| crystal | symmetry | system | functional | remark | result |
|---|---|---|---|---|---|
| NbPd₂Al₃ | P4/mmm | (101) surface, 8.5 Å slab | r2SCAN | - | surface energy σ 1.9 J m⁻² |
| LaZrPd₂ | P4/mmm | (110) surface, 9.5 Å slab | LDA | doubtful: it includes the strain energy of another functional's geometry | surface energy σ 1.2 J m⁻² |
| ordered Ta₀.₅Nb₀.₅As₀.₂₅P₁.₇₅ | P1 | - | PBEsol | - | cell volume per atom 16 Å³ per atom |
| YSc₂Sb₃ | I4/mmm | (100) surface, 4.2 Å slab | LDA | - | IP 4.5 eV |
| BaMgIn₃Ga | P3m1 | - | HSE06 | - | density of states within about 0.4 eV of the Fermi energy 0.428 states/eV per atom |
| YScSb | P4/nmm | (100) surface, 8.6 Å slab | LDA | doubtful: it includes the strain energy of another functional's geometry | surface energy σ 1.4 J m⁻² |
| ordered Ga₀.₂₅Al₀.₇₅Sb | Cc | titanium-for-aluminum substitution (Ti_Al) (site 1 of 3), 1-in-12 replacement | SOGGA | doubtful | theoretical largest energy gap near the Fermi level 0.352 eV; theoretical energy separation between the highest filled and lowest empty states 0.000 eV |
| LiLaSn2 | Cmcm | Lu substituting for La, 12.5% Lu | vdW-DF-cx | - | density of states within about 0.4 eV of the Fermi energy 0.314 states/eV per atom |